Computed values

- (101) face of alpha-cristobalite SiO₂ carrying 4.9 hydroxyls per square nanometre as single silanols, C atom (bonded to 2 H, O and C; one of 4 alike) of intact adsorbed Hf(OEt)4, at a coverage of 0.61/nm²: PBEsol ΔSCF on r2SCAN+rVV10 geometries (remark: its lab check passed, but had no case like this; at best metastable, as a reacted form is lower) BE(C 1s) relative to E_vac of the surface prior to adsorption (single-line experimental calibration) 291.39 eV
- Ru(0001) surface with a 1/4 ML p(2×2) oxygen adlayer in hcp hollow sites, C atom (bonded to H, O and C, and to Ru of the surface) of intact adsorbed benzaldehyde, at a coverage of 0.99/nm²: r2SCAN ΔSCF on r2SCAN+rVV10 geometries (remark: its lab check passed, but had no case like this; a bond of the surface opens) C 1s BE (vs. E_F, one-point calibration to experiment) 285.17 eV
- clean α-Al₂O₃(0001) surface, C atom (bonded to N and 3 C; C-N 1.46 Å, C-C 1.54 to 1.55 Å) of intact adsorbed W(NtBu)2(NMe2)2, at a coverage of 0.73/nm²: PBEsol ΔSCF on r2SCAN+rVV10 geometries (remark: its lab check passed, but had no case like this) BE(C 1s) relative to E_vac of the surface prior to adsorption (single-line experimental calibration) 292.32 eV
- monoclinic HfO₂(1̄11) hydroxylated to 2.3 bridged and 2.3 terminal OH groups/nm², C atom (in C3H8HfN; bonded to 3 H and C) of the adsorbed product of the step O-H* + (O)2Hf(NEtMe)2* → (O)3Hf(NEtMe)* + HNEtMe (earlier: Hf(NEtMe)4 binds at O-H and loses NEtMe as HNEtMe, then the grafted group loses NEtMe as HNEtMe to another O-H), at a coverage of 0.76/nm²: PBEsol ΔSCF on r2SCAN+rVV10 geometries (remark: its lab check passed, but had no case like this; the product may have lower forms) BE(C 1s) relative to E_vac of the surface prior to adsorption (single-line experimental calibration) 290.06 eV
- bare Mo(110) surface, C atom (in C2H6In; bonded to 3 H and In) of the adsorbed product of the step InMe3 → InMe2* + Me*, at a coverage of 0.89/nm²: RPBE ΔSCF on r2SCAN+rVV10 geometries (remark: its lab check passed, but had no case like this; the product may have lower forms; a charge-transfer final state, so the main line may lie higher) C 1s BE (vs. E_F, one-point calibration to experiment) 283.75 eV